Calculated properties

Q: What does PBE give for a sheet of Al2SeS?
A: The electron affinity is 3.98 eV.

Q: What does HSEsol give for a two-dimensional (2D) nanosheet of copper aluminum ditelluride (ε_yy = +6%, other strain components zero, y in-plane and ⊥ shortest lattice vector)?
A: The electron affinity is 3.78 eV.

Q: What does PW91 give for a sheet of W2MoS4Se2 (remark: doubtful)?
A: The electron affinity is 4.37 eV.

Task: estimate the PBE+SOC result for a two-dimensional (2D) nanosheet of indium monosulfide (+0.75% in-plane uniaxial strain perpendicular to the shortest lattice vector).
Answer: electron affinity 4.14 eV

Q: What does HSE06 give for a two-dimensional (2D) nanosheet of W2S3Se (uniaxially strained by +2% along a shortest lattice vector) (remark: doubtful)?
A: The electron affinity is 3.59 eV.

Task: estimate the HSE06@PBE result for a two-dimensional (2D) nanosheet of HgZnI4.
Answer: electron affinity 4.57 eV

Q: What does HSE06@PBE give for a two-dimensional (2D) nanosheet of Ga6TeSe2S3 (remark: doubtful)?
A: The electron affinity is 3.83 eV.

Q: What does PBEsol give for a two-dimensional (2D) nanosheet of GeBiSbS4 (in-plane strain: +1%, biaxial) (remark: doubtful)?
A: The electron affinity is 5.23 eV.

Q: What does HSE06 give for a sheet of W2Mo2S7Se (+0.5% biaxial strain in its plane) (remark: doubtful)?
A: The electron affinity is 3.93 eV.

Q: What does SCAN give for a sheet of GeBi2Te4 (+2% uniaxial strain along a shortest lattice vector, other dimensions held) (remark: doubtful)?
A: The electron affinity is 4.50 eV.

Q: What does PBEsol give for a sheet of As2O3?
A: The electron affinity is 1.93 eV.

Task: estimate the PBEsol result for a two-dimensional (2D) nanosheet of Mo4S3O5 (remark: doubtful).
Answer: electron affinity 4.36 eV

Task: estimate the HSE06@PBE result for a two-dimensional (2D) nanosheet of Al5Ga3Te4Se4 (in-plane strain: +0.8%, biaxial) (remark: doubtful).
Answer: electron affinity 3.59 eV

Q: What does PBE+D3 give for a two-dimensional (2D) nanosheet of As4S3Se3 (in-plane strain: +1%, biaxial) (remark: doubtful)?
A: The electron affinity is 4.46 eV.

Task: estimate the PBE result for a sheet of Sb2SeTe2 (+4.8% biaxial strain in its plane).
Answer: electron affinity 5.08 eV

Task: estimate the r2SCAN result for a two-dimensional (2D) nanosheet of H2CdO2 (in-plane strain: +1%, biaxial).
Answer: electron affinity 1.83 eV

Task: estimate the PBEsol result for a two-dimensional (2D) nanosheet of aluminum monoselenide (uniaxially strained by +0.75% along a shortest lattice vector).
Answer: electron affinity 3.59 eV

Q: What does r2SCAN give for a two-dimensional (2D) nanosheet of Bi3AsSe6 (remark: doubtful)?
A: The electron affinity is 5.16 eV.

Task: estimate the HSE06@PBE result for a two-dimensional (2D) nanosheet of platinum disulfide.
Answer: electron affinity 4.41 eV

Q: What does PBEsol give for a two-dimensional (2D) nanosheet of ZrSnS4 (in-plane strain: +1%, biaxial)?
A: The electron affinity is 6.45 eV.

Q: What does MS2 give for a two-dimensional (2D) nanosheet of Sn4S5Se3 (remark: doubtful)?
A: The electron affinity is 5.02 eV.

Task: estimate the PBE0@PBE result for a sheet of BiSbSeTe2 (+4.5% uniaxial strain in its plane, at right angles to a shortest lattice vector, other dimensions held).
Answer: electron affinity 4.48 eV

Q: What does PBEsol give for a two-dimensional (2D) nanosheet of GaSbSe2Te (in-plane strain: +3%, biaxial) (remark: doubtful)?
A: The electron affinity is 5.30 eV.

Task: estimate the PBE result for a sheet of SbNbC2 (+1.2% uniaxial strain in its plane, at right angles to a shortest lattice vector) (remark: doubtful).
Answer: electron affinity 5.12 eV

Task: estimate the HSE06@PBE result for a two-dimensional (2D) nanosheet of germanium monosulfide.
Answer: electron affinity 3.10 eV

Task: estimate the MS2 result for a sheet of In3GaSe3S (+0.75% biaxial strain in its plane).
Answer: electron affinity 4.47 eV

Task: estimate the PW91 result for a two-dimensional (2D) nanosheet of InGaTe2.
Answer: electron affinity 4.08 eV

Q: What does SCAN give for a sheet of Bi2S3?
A: The electron affinity is 4.47 eV.

Task: estimate the MS2 result for a sheet of Bi2SeTe2 (remark: doubtful).
Answer: electron affinity 4.30 eV

Q: What does PBE give for a two-dimensional (2D) nanosheet of HfZrSe6 (in-plane strain: +3%, biaxial) (remark: doubtful)?
A: The electron affinity is 4.73 eV.

Q: What does HSE06 give for a two-dimensional (2D) nanosheet of PtAsF (remark: doubtful)?
A: The electron affinity is 4.07 eV.

Q: What does PW91 give for a two-dimensional (2D) nanosheet of Ge2MoCrTe6?
A: The electron affinity is 4.80 eV.